Calculated properties

DFT (r2SCAN) run on SrAlSbTe4 (space group Pnma) finished: enthalpy of formation = -0.80 eV per atom
DFT (r2SCAN) run on KPdRhF6 (space group P4mm) finished: largest local moment = 1.05 μ_B, μ_0M_s = 0.00 T, magnitude of the spin polarisation of the Fermi-level density of states = 0.0 %, magnetic energy difference ΔE = E_other − E_FM (lowest-energy other order) = -112 meV per magnetic atom
DFT-PBE run on fergusonite LuNbO4 (space group C2/c) finished: average volume per atom = 12.2 Å³ per atom
HSEsol run on Cs3AgI4 (space group I-43m) finished: calculated E_g = 4.07 eV
DFT-PBE run on AgLuS2 (space group I4_1md) finished: calculated density = 6.72 g/cm3, ΔE vs. competing phases = 32 meV atom⁻¹, energy of cohesion = 4.47 eV per atom
PBE0 run on Ba4Mg3(CO3)6(C2O4) (space group P-1) finished: enthalpy of formation = -2.17 eV per atom
DFT (r2SCAN) run on Mn5Cl6 (space group P-31m) finished: enthalpy of formation = -0.92 eV per atom
DFT (r2SCAN) run on AuMoO2F4 (space group P-1) finished: enthalpy of formation = -1.92 eV per atom
DFT (r2SCAN) run on NaFe3O2N2 (space group Pc) finished: calculated E_g = 0.79 eV
DFT (r2SCAN) run on sodium fluoroborate (NaBF4) (space group P2_12_12_1) finished: magnetic moment per atom = 0.00 μB/atom
DFT (r2SCAN) run on Na5Li2Mn3Se10 (space group C2/m) finished: largest local moment = 3.39 μ_B, μ_0M_s = 0.22 T, magnitude of the spin polarisation of the Fermi-level density of states = 93 %, magnetic energy difference ΔE = E_other − E_FM (lowest-energy other order) = 8 meV per magnetic atom
hybrid DFT (HSE06) run on AlSiTe (space group R-3m) finished: calculated E_g = 1.50 eV
r2SCAN+rVV10 run on wurtz-stannite Li2CdSnS4 finished: calculated density = 3.45 g/cm3, ΔE vs. competing phases = -11 meV atom⁻¹, energy of cohesion = 3.55 eV per atom
DFT (r2SCAN) run on cubic CsHgCl3 finished: calculated E_g = 0.00 eV
r2SCAN disordered spins, mean field run on MnV2O5 (space group C2/c), transition: Curie finished: T_C^MFA (disordered spins) = 344 K
rev-vdW-DF2 run on HS2Br3 (space group P1) finished: calculated E_g (direct) = 1.69 eV
DFT (r2SCAN) run on RaBaPo2 (space group Fd-3m) finished: average volume per atom = 48.7 Å³ per atom
DFT (r2SCAN) run on Co21Sn2B6 (space group Fm-3m) finished: enthalpy of formation = -0.08 eV per atom
hybrid DFT (HSE06) run on TaNI2 (space group Imm2) finished: calculated E_g (direct) = 0.92 eV
DFT (r2SCAN) run on LaSeBr (space group R-3m) finished: electronic contribution to the dielectric constant from r2SCAN = 5.35
DFT (r2SCAN) run on NdFeNi3B (space group P6/mmm) finished: average volume per atom = 13.0 Å³ per atom
DFT (r2SCAN) run on LuFe2B2 (space group I4/mmm) finished: average volume per atom = 11.0 Å³ per atom
DFT-PBE run on defect chalcopyrite cadmium indium telluride (space group I-4) finished: magnetic moment per atom = 0.00 μB/atom
a relaxation time of 10 fs in r2SCAN with spin-orbit coupling run on Ag2BaGeS4 (space group I-42m), temperature: 300, doping: 20 finished: maximum n-type power factor at 300 K (τ = 10 fs) = 2.0 μW/(cm K²), maximum p-type power factor at 300 K (τ = 10 fs) = 3.2 μW/(cm K²)
DFT (r2SCAN) run on Sr2LaOsO6 (space group P-1) finished: calculated density = 6.79 g/cm3, ΔE vs. competing phases = 7 meV atom⁻¹, energy of cohesion = 5.92 eV per atom
DFT-PBE run on Mg2NBr (space group Pna2_1) finished: magnetic moment per atom = 0.00 μB/atom
hybrid DFT (HSE06) run on ZrBeAs2 (space group P3m1) finished: enthalpy of formation = -0.67 eV per atom
DFT (r2SCAN) run on Na4Cu4Se3S (space group P-6m2) finished: average volume per atom = 19.4 Å³ per atom
r2SCAN+rVV10 run on BiInS3 (space group Pnma) finished: calculated density = 5.84 g/cm3, ΔE vs. competing phases = -8 meV atom⁻¹, energy of cohesion = 3.51 eV per atom
DFT (r2SCAN) run on La4Cu3ReO12 (space group Pmmn) finished: enthalpy of formation = -2.48 eV per atom
hybrid DFT (HSE06) run on TlCdF3 (space group R3m) finished: calculated E_g = 5.28 eV
DFT (r2SCAN) run on SrGa2Bi2 (space group P6_3/mmc) finished: magnetic moment per atom = 0.00 μB/atom